DFT results

| Formula | Space group | Case | Method | Remark | Result |
|---|---|---|---|---|---|
| Ti2CN | I41/amd | Ir on C's site, an ordered alloy | r²SCAN | - | Ir Bader charge -1.36 e; Ir site moment, m(Ir) 0 μ_B; relaxation volume 15.0 Å³; d_min(Ir-Ti) 2.33 Å |
| Ir interstitial in a-ZrO2 | - | charge +1, mean over cells | r²SCAN | a learned potential made the glass; a saddle is unconfirmed | Bader charge on the iridium (Ir) atom at the migration transition state 0.47 e; M_tot (migration transition state) 0.0 μ_B; closest-atom distance from Ir in the transition-state configuration for migration 2.03 Å; E_strain of the glass (transition state of migration) 2.68 eV |
| interstitial Ir atom in amorphous hydrogenated silicon nitride, a-SiN:H, containing 20 at.% H | - | charge +1, mean over cells | r²SCAN | the glass is a bond-switching model | Bader charge on the iridium (Ir) atom at the migration transition state 0.16 e; M_tot (migration transition state) 0.0 μ_B; closest-atom distance from Ir in the transition-state configuration for migration 1.85 Å; E_strain of the glass (transition state of migration) 4.13 eV |
| interstitial Ir in a bond-switching model of normal-density amorphous SiO2 | - | charge 0, mean over cells | r²SCAN | the glass is a bond-switching model | q_Bader(Ir) at the starting point of migration -0.16 e; total magnetisation at the starting point of the migration path 1 μ_B; first-neighbor distance of Ir at the starting point of the migration path 1.90 Å; initial-state strain energy of the glass matrix for migration 5.26 eV |
| an extra Ir atom in amorphous silicon oxycarbide with 9% C and no H | - | charge 0, mean over cells' lowest sites | r²SCAN | the glass is a bond-switching model | net Bader charge of Ir -0.60 e; total spin magnetic moment 1 μ_B |
| pristine iridium (111) substrate | - | surface Ir atom (bonded to 9 Ir, and to C of the adsorbate; 0.1 Å above the adsorbate-free surface's top heavy atom) beside the adsorbed product of the step Cu(acac)2 → Cu(acac)* + acac*, coverage 0.98 per nm² | r2SCAN on r2SCAN+rVV10 geometries | the product may have lower forms | Bader atomic charge q(Ir) in the electronic ground state 0.04 e; QTAIM charge of Ir in the presence of the core hole, including the hole's charge -0.12 e |